Simulation summary

According to SOGGA, TiCo6Al5(010) surface (Cmmm, No. 65) (6.0 Å film) has a density of states within about 0.2 eV of the Fermi energy of 0.890 states/eV per atom.